DFT results

trigonal actinium zinc tin hydride AcZnSnH (No. 156) was studied in r2SCAN shifted to the HSE06 gap, where its RI (long-wavelength limit) equals 4.25, its optical dielectric constant equals 18.1, its refractive index at 589 nm equals 4.72, its birefringence in the long-wavelength limit equals 0.272, its optical anisotropy Δn (589 nm) equals 1.220 and its direct optical absorption onset E_onset at 1 μm⁻¹ equals 1.21 eV.
monoclinic sodium tantalum fluoride Na3TaF8 (No. 15) was studied in r2SCAN shifted to the HSE06 gap, where its RI (long-wavelength limit) equals 1.47, its optical dielectric constant equals 2.15, its refractive index at 589 nm equals 1.47, its birefringence in the long-wavelength limit equals 0.027, its optical anisotropy Δn (589 nm) equals 0.028 and its νd equals 79.
Within r2SCAN+rVV10 shifted to the HSE06 gap, monoclinic Ba(C2H2O4)(C2O4)·2H2O (No. 15) is found to have a RI (long-wavelength limit) of 1.62, an optical dielectric constant of 2.61, a refractive index at 589 nm of 1.63, a birefringence in the long-wavelength limit of 0.133, an optical anisotropy Δn (589 nm) of 0.145 and a νd of 54.
Within r2SCAN shifted to the HSE06 gap, rhombohedral magnesium manganese scandium sulfide MgMnSc4S8 (No. 160) is found to have a RI (long-wavelength limit) of 2.40, an optical dielectric constant of 5.74, a refractive index at 589 nm of 2.56, a birefringence in the long-wavelength limit of 0.047, an optical anisotropy Δn (589 nm) of 0.067 and a direct optical absorption onset E_onset at 1 μm⁻¹ of 2.60 eV.
Within r2SCAN+U shifted to the HSE06 gap, triclinic V4OF11 (No. 1) is found to have a RI (long-wavelength limit) of 1.73, an optical dielectric constant of 3.00, a refractive index at 589 nm of 1.82, a birefringence in the long-wavelength limit of 0.278, an optical anisotropy Δn (589 nm) of 0.364 and a νd of 8.3.
Within r2SCAN shifted to the HSE06 gap, orthorhombic praseodymium rhodium oxide PrRhO3 (No. 62) is found to have a RI (long-wavelength limit) of 2.68, an optical dielectric constant of 7.19, a refractive index at 589 nm of 3.01, a birefringence in the long-wavelength limit of 0.099, an optical anisotropy Δn (589 nm) of 0.158 and a direct optical absorption onset E_onset at 1 μm⁻¹ of 2.46 eV.
Within r2SCAN shifted to the HSE06 gap, Li6AtBr5 (C2/m) is found to have a RI (long-wavelength limit) of 1.88, an optical dielectric constant of 3.55, a refractive index at 589 nm of 1.93, a birefringence in the long-wavelength limit of 0.002, an optical anisotropy Δn (589 nm) of 0.002 and a νd of 31.
Within r2SCAN+rVV10 shifted to the HSE06 gap, C8H12CuN6O4 (P-1) is found to have a RI (long-wavelength limit) of 1.69, an optical dielectric constant of 2.87, a refractive index at 589 nm of 1.73, a birefringence in the long-wavelength limit of 0.134, an optical anisotropy Δn (589 nm) of 0.165 and a νd of 23.
rhombohedral Sr3CrB3O9 (No. 148) was studied in r2SCAN+U shifted to the HSE06 gap, where its RI (long-wavelength limit) equals 1.76, its optical dielectric constant equals 3.10, its refractive index at 589 nm equals 1.78, its birefringence in the long-wavelength limit equals 0.028, its optical anisotropy Δn (589 nm) equals 0.032 and its νd equals 54.
monoclinic cesium strontium vanadium iodide CsSrVI6 (No. 5) was studied in r2SCAN+U+rVV10 shifted to the HSE06 gap, where its RI (long-wavelength limit) equals 1.90, its optical dielectric constant equals 3.61, its refractive index at 589 nm equals 2.12, its birefringence in the long-wavelength limit equals 0.036, its optical anisotropy Δn (589 nm) equals 0.298 and its direct optical absorption onset E_onset at 1 μm⁻¹ equals 2.14 eV.
orthorhombic rubidium gold arsenide RbAu2As (No. 63) was studied in r2SCAN+rVV10 shifted to the HSE06 gap, where its RI (long-wavelength limit) equals 2.84, its optical dielectric constant equals 8.07, its refractive index at 589 nm equals 3.53, its birefringence in the long-wavelength limit equals 0.771, its optical anisotropy Δn (589 nm) equals 1.839 and its direct optical absorption onset E_onset at 1 μm⁻¹ equals 1.69 eV.
Within r2SCAN+rVV10 shifted to the HSE06 gap, tetragonal rubidium lead bromide RbPb2Br5 (No. 140) is found to have a RI (long-wavelength limit) of 2.18, an optical dielectric constant of 4.76, a refractive index at 589 nm of 2.28, a birefringence in the long-wavelength limit of 0.072, an optical anisotropy Δn (589 nm) of 0.086 and a νd of 16.
Within r2SCAN+rVV10 shifted to the HSE06 gap, orthorhombic rubidium zinc bromide RbZnBr3 (No. 36) is found to have a RI (long-wavelength limit) of 1.78, an optical dielectric constant of 3.16, a refractive index at 589 nm of 1.81, a birefringence in the long-wavelength limit of 0.048, an optical anisotropy Δn (589 nm) of 0.053 and a νd of 32.
Within r2SCAN+rVV10 shifted to the HSE06 gap, monoclinic Sn3S2Br2 (No. 12) is found to have a RI (long-wavelength limit) of 2.93, an optical dielectric constant of 8.58, a refractive index at 589 nm of 3.55, a birefringence in the long-wavelength limit of 0.186, an optical anisotropy Δn (589 nm) of 0.529 and a direct optical absorption onset E_onset at 1 μm⁻¹ of 1.82 eV.
Within r2SCAN shifted to the HSE06 gap, orthorhombic sodium barium silicide Na2BaSi4 (No. 46) is found to have a RI (long-wavelength limit) of 3.19, an optical dielectric constant of 10.2, a refractive index at 589 nm of 4.25, a birefringence in the long-wavelength limit of 0.080, an optical anisotropy Δn (589 nm) of 0.124 and a direct optical absorption onset E_onset at 1 μm⁻¹ of 1.88 eV.
Within r2SCAN shifted to the HSE06 gap + spin-orbit coupling, rhombohedral RbIF6 (No. 148) is found to have a RI (long-wavelength limit) of 1.66, an optical dielectric constant of 2.77, a refractive index at 589 nm of 1.70, a birefringence in the long-wavelength limit of 0.018, an optical anisotropy Δn (589 nm) of 0.014 and a νd of 24.
Within r2SCAN+rVV10 shifted to the HSE06 gap, RbAcS2 (R-3m) is found to have a RI (long-wavelength limit) of 2.05, an optical dielectric constant of 4.22, a refractive index at 589 nm of 2.13, a birefringence in the long-wavelength limit of 0.086, an optical anisotropy Δn (589 nm) of 0.103 and a νd of 18.
Within r2SCAN+rVV10 shifted to the HSE06 gap, monoclinic C14H16O8S (No. 4) is found to have a RI (long-wavelength limit) of 1.66, an optical dielectric constant of 2.76, a refractive index at 589 nm of 1.69, a birefringence in the long-wavelength limit of 0.080, an optical anisotropy Δn (589 nm) of 0.087 and a νd of 35.
Within r2SCAN+U shifted to the HSE06 gap, orthorhombic strontium nickel fluoride SrNiF5 (No. 19) is found to have a RI (long-wavelength limit) of 1.66, an optical dielectric constant of 2.76, a refractive index at 589 nm of 1.71, a birefringence in the long-wavelength limit of 0.049, an optical anisotropy Δn (589 nm) of 0.070 and a νd of 14.
rhombohedral YHO (No. 166) was studied in r2SCAN shifted to the HSE06 gap, where its RI (long-wavelength limit) equals 2.02, its optical dielectric constant equals 4.07, its refractive index at 589 nm equals 2.07, its birefringence in the long-wavelength limit equals 0.049, its optical anisotropy Δn (589 nm) equals 0.055 and its νd equals 29.
Within r2SCAN+U shifted to the HSE06 gap, monoclinic Mn2CuCaBa2F14 (No. 15) is found to have a RI (long-wavelength limit) of 1.55, an optical dielectric constant of 2.41, a refractive index at 589 nm of 1.57, a birefringence in the long-wavelength limit of 0.037, an optical anisotropy Δn (589 nm) of 0.037 and a νd of 48.
triclinic Al2HgTe3Se (No. 1) was studied in r2SCAN+rVV10 shifted to the HSE06 gap, where its RI (long-wavelength limit) equals 2.78, its optical dielectric constant equals 7.74, its refractive index at 589 nm equals 3.24, its birefringence in the long-wavelength limit equals 0.105, its optical anisotropy Δn (589 nm) equals 0.293 and its direct optical absorption onset E_onset at 1 μm⁻¹ equals 2.07 eV.
Within r2SCAN+rVV10 shifted to the HSE06 gap, rhombohedral rubidium lanthanum actinium sulfide Rb4LaAc3S8 (No. 166) is found to have a RI (long-wavelength limit) of 2.07, an optical dielectric constant of 4.31, a refractive index at 589 nm of 2.16, a birefringence in the long-wavelength limit of 0.091, an optical anisotropy Δn (589 nm) of 0.111 and a νd of 17.
Within r2SCAN shifted to the HSE06 gap, Y3ScO6 (Ia-3) is found to have a RI (long-wavelength limit) of 1.92, an optical dielectric constant of 3.67, a refractive index at 589 nm of 1.95, a νd of 41, a direct optical absorption onset E_onset at 1 μm⁻¹ of 5.42 eV and a calculated absorption onset relative to the band gap of 0.05 eV.